DFT results

## Bi4V2O11 in P1
DFT-r2SCAN results
calculated band gap: 2.25 eV

## Rb2BaP2O6 in C2/m
DFT-HSE06 results
calculated band gap: 6.00 eV